DFT results

## Pb4Si4Ge3C5 in Imm2
PBEsol results
remark: doubtful: the cell and its end members may not have kept one structure
energy of mixing from PbSiGe2 and PbSiC2 in the Amm2 structure: 64.60 meV/atom